Simulation summary

amorphous In3GaZn2O8 capped with amorphous HfO2, Hf atom (bonded to 6 O at 1.98 to 2.26 Å; 2.6 Å from the defect's centre; 3.0 Å into the amorphous HfO2 from the interface) at interstitial H (charge +1; 0.7 Å into the amorphous HfO2 from the interface) in a stack by HSE06 hybrid DFT (remark: one small model of the interface) => IAO atomic charge of hafnium in the electronic ground state 1.58 e
HfO2/nitrided SiO2/Si(001), Hf atom (bonded to 7 O at 2.01 to 2.71 Å and 1 N at 2.25 Å; at the SiO2/HfO2 interface nearest the channel's upper face) in a stack by HSE06 hybrid DFT (remark: one small model of the interface) => IAO atomic charge of hafnium in the electronic ground state 1.60 e